| Formula | Space group | System | Theory | Remark | Result |
|---|---|---|---|---|---|
| rhombohedral Hf2Zr2TiO10 | R3m | - | DFT (r2SCAN) | - | hole effective mass m_h* harmonically averaged over directions 0.830 m_0 |
| orthorhombic ordered Zr0.5Ti0.5O2 | Pmmm | ε_[010] = -1.2%, uniaxial | DFT (LDA) | - | hole effective mass m_h* harmonically averaged over directions 2.095 m_0 |
| NaReO4 | I41/amd | - | mBJ | - | hole effective mass m_h* harmonically averaged over directions 4.029 m_0 |
| hexagonal Ga4SiC4 | P63mc | - | DFT (r2SCAN) | - | hole effective mass m_h* harmonically averaged over directions 0.477 m_0; isotropic shear modulus μ (Hill approximation) 119.6 GPa; VRH Young's modulus 286.3 GPa; elastic stiffness constant C11 366.8 GPa; elastic stiffness constant C12 109.3 GPa |
| trigonal Sn2TiSSe5 | P3m1 | - | r²SCAN+rVV10 | - | hole effective mass m_h* harmonically averaged over directions 0.929 m_0; isotropic shear modulus μ (Hill approximation) 20.96 GPa; VRH Young's modulus 52.26 GPa; elastic stiffness constant C11 120.5 GPa; elastic stiffness constant C12 30.76 GPa |
| tetragonal Zn2GaPN4 | I-4 | - | optB88-vdW | - | hole effective mass m_h* harmonically averaged over directions 1.026 m_0 |
| SnO | Pmn21 | - | rev-vdW-DF2 | - | hole effective mass m_h* harmonically averaged over directions 0.884 m_0 |
| PbCdSn2TeSe3 | C2 | - | DFT (r2SCAN) | doubtful: the gap is so narrow that the bands may be inverted | hole effective mass m_h* harmonically averaged over directions 0.187 m_0 |
| orthorhombic PbGa2Se2Te2 | Cccm | - | SCAN+rVV10 | - | hole effective mass m_h* harmonically averaged over directions 0.476 m_0 |
| monoclinic SiH3F | P21/c | strained +2.25% in shear between [001] and [010] | TASK | doubtful | hole effective mass m_h* harmonically averaged over directions 3.067 m_0 |
| triclinic C4H6N2O4 | P-1 | - | r²SCAN+D3(BJ) | doubtful | hole effective mass m_h* harmonically averaged over directions 3.353 m_0 |
| Hg4P6N12O | I-43m | - | BEEF-vdW | - | hole effective mass m_h* harmonically averaged over directions 2.765 m_0 |
| CaMgPF | P4/nmm | - | rev-vdW-DF2 | doubtful | hole effective mass m_h* harmonically averaged over directions 0.684 m_0 |
| gamma-TeO2 | - | strained +2.25% in shear between [010] and [100] | TM | - | hole effective mass m_h* harmonically averaged over directions 3.646 m_0 |
| trigonal ordered In0.5Ga0.5P | P3m1 | +1.5% biaxial strain in (0001), no Poisson relaxation | DFT (r2SCAN) | - | hole effective mass m_h* harmonically averaged over directions 0.218 m_0; energy relative to the unstrained structure 5.485 meV atom⁻¹; average in-plane normal stress (+ tensile, − compressive) 2.558 GPa |
| monoclinic Ag4Cd2SnGeS8 | Pm | - | DFT (PBEsol) | - | hole effective mass m_h* harmonically averaged over directions 0.230 m_0 |
| rhombohedral Rb3K2LiSb2 | R-3m | - | DFT (PBEsol) | doubtful | hole effective mass m_h* harmonically averaged over directions 1.335 m_0 |
| rhombohedral Al7As4Sb3 | R3 | ε_[0001] = +2.4%, uniaxial | mTASK | - | hole effective mass m_h* harmonically averaged over directions 0.291 m_0 |
| monoclinic C6H10F6N2Si | P2/c | P = 4 GPa | DFT (LDA) | - | hole effective mass m_h* harmonically averaged over directions 3.188 m_0 |
| rhombohedral NaLiSn2Cl6 | R3 | - | vdW-DF2 | - | hole effective mass m_h* harmonically averaged over directions 1.731 m_0 |
| tetragonal La2BiAlO6 | I4/m | - | DFT (r2SCAN) | - | hole effective mass m_h* harmonically averaged over directions 2.518 m_0; 50th-percentile optical transition energy 7.421 eV |
| triclinic C22H24S4 | P-1 | - | TASK | - | hole effective mass m_h* harmonically averaged over directions 2.261 m_0 |
| monoclinic K2AlGaS4 | C2 | in the Rb2AlGaS4 lattice | DFT (PBEsol) | doubtful | hole effective mass m_h* harmonically averaged over directions 2.067 m_0 |
| trigonal BeSe | P-3m1 | - | rev-vdW-DF2 | - | hole effective mass m_h* harmonically averaged over directions 0.471 m_0 |
| Ba6MoWO12 | R-3 | +2% biaxial strain in the (10-10) plane, other dimensions held | DFT (r2SCAN) | doubtful | hole effective mass m_h* harmonically averaged over directions 4.823 m_0 |
| orthorhombic LaYAl2O6 | Pmma | ordered Pmma structure with 67% unlike-atom pairs | DFT (r2SCAN) | doubtful | hole effective mass m_h* harmonically averaged over directions 1.303 m_0 |
| AgGaGeSe4 | I-4 | - | vdW-DF-C09 | - | hole effective mass m_h* harmonically averaged over directions 0.235 m_0; isotropic shear modulus μ (Hill approximation) 19.81 GPa; VRH Young's modulus 50.98 GPa; elastic stiffness constant C11 53.46 GPa; elastic stiffness constant C12 27.24 GPa |
| rhombohedral InF3 | R-3c | biaxial ε_∥ = -2%, (0001) plane | DFT (r2SCAN) | doubtful | hole effective mass m_h* harmonically averaged over directions 3.492 m_0 |
| orthorhombic Cd3MgS2Te2 | Pmm2 | biaxial ε_∥ = +1.6%, (100) plane | DFT (PBEsol) | - | hole effective mass m_h* harmonically averaged over directions 0.247 m_0; energy relative to the unstrained structure 3.133 meV atom⁻¹; average in-plane normal stress (+ tensile, − compressive) 1.187 GPa |
| Al3GaS4F4 | P3m1 | - | DFT (LDA) | - | hole effective mass m_h* harmonically averaged over directions 1.916 m_0 |
| monoclinic H2CdF4 | C2/m | - | rev-vdW-DF2 | - | hole effective mass m_h* harmonically averaged over directions 2.769 m_0 |
| C24H16 | P21 | at 4 GPa | DFT (LDA) | - | hole effective mass m_h* harmonically averaged over directions 1.688 m_0 |